r2SCAN meta-GGA run on cubic titanium(III) nitride [Fm-3m], Ar bound to the N vacancy, Ar next to 6 Ti and 12 N (remark: not checked against measurements; the small cell strains the interstitial, raising its energy) finished: binding energy of interstitial Ar to the vacancy (positive if they attract, without zero-point energy) = 6.62 eV, binding energy of interstitial Ar to the vacancy (positive if they attract, with zero-point energy) = 6.63 eV
r2SCAN+rVV10 on rescaled r2SCAN geometries run on cubic elemental rhodium [Fm-3m], Ar bound to a monovacancy, Ar next to 12 Rh (remark: not checked against measurements; the small cell strains the interstitial, raising its energy) finished: binding energy of interstitial Ar to the vacancy (positive if they attract, without zero-point energy) = 7.42 eV, binding energy of interstitial Ar to the vacancy (positive if they attract, with zero-point energy from r2SCAN) = 7.45 eV
r2SCAN+rVV10 on rescaled r2SCAN geometries run on cubic ruthenium monoaluminide [Pm-3m], Ar bound to the Ru vacancy, Ar next to 8 Al and 6 Ru (remark: not checked against measurements; the small cell strains the interstitial, raising its energy) finished: binding energy of interstitial Ar to the vacancy (positive if they attract, without zero-point energy) = 6.08 eV, binding energy of interstitial Ar to the vacancy (positive if they attract, with zero-point energy from r2SCAN) = 6.10 eV